Computed values

Calculations on elemental silicon (R3̄m, No. 166) (+1% biaxial strain in the (111) plane) with HSE06@PBE (remark: doubtful: the k-points may have missed a band edge, or a crossing of bands) yield a calculated width of the largest electronic gap close to EF of 1.159 eV and a calculated gap between the highest occupied and lowest unoccupied levels of 1.159 eV. As measured, unstrained Si (diamond structure, Fd-3m) has a band gap of 1.1 eV (0 K).
With PBEsol, we obtain for a (110) slab of RuRhAl₂ (P4/mmm, No. 123) (4.2 Å thin film) a mean nearest-neighbor separation of 2.544 angstrom, a film thickness measured between the outermost atomic centers of 2.104 angstrom and a minimum atomic pair distance r_min of 2.543 angstrom.